Computed values

At the DFT-LDA level, orthorhombic Rb2TlSbO4 (#44) shows a volume of 21 Å³/atom.
At the SCAN+rVV10 level, Cu2ZnSiS2Se2 (Fmm2) shows an electron effective mass of 0.17 m_e.